orthorhombic Y<sub>2</sub>RhIrSi<sub>4</sub> [#38] by DFT (r2SCAN) => density of states at the Fermi energy including spin-orbit interaction 0.40 per eV per atom, E<sub>coh</sub> with spin-orbit coupling 5.79 eV/atom
cubic W<sub>3</sub>Co<sub>3</sub>C [#227] by DFT (r2SCAN) => density of states at the Fermi energy including spin-orbit interaction 0.76 per eV per atom, E<sub>coh</sub> with spin-orbit coupling 6.27 eV/atom
tetragonal Sc<sub>2</sub>Pd<sub>9</sub>Bi [#123] by DFT (r2SCAN) => density of states at the Fermi energy including spin-orbit interaction 0.20 per eV per atom
orthorhombic Y<sub>3</sub>PtSe<sub>2</sub> [#70] by DFT (r2SCAN) => density of states at the Fermi energy including spin-orbit interaction 0.44 per eV per atom
Y4BiTeSe2 [P2/m] by r2SCAN+rVV10 => density of states at the Fermi energy including spin-orbit interaction 0.39 per eV per atom
Sr2Mg6IrPd [Fm-3m] by DFT (r2SCAN) => density of states at the Fermi energy including spin-orbit interaction 0.46 per eV per atom
orthorhombic CaAuGa<sub>2</sub> [#63] by DFT (r2SCAN) => density of states at the Fermi energy including spin-orbit interaction 0.28 per eV per atom
cubic Cu<sub>3</sub>ZrTe<sub>4</sub> [#215] by r2SCAN+rVV10 => density of states at the Fermi energy including spin-orbit interaction 0.70 per eV per atom